DFT results

compound, space group, method, remark, energy of mixing from K2CaSnO4 and Rb2CaSnO4 in the P2/m structure [meV/atom]
RbKCaSnO4, "P2/m, no. 10", WC, doubtful: it includes the strain energy of another functional's geometry, -12.63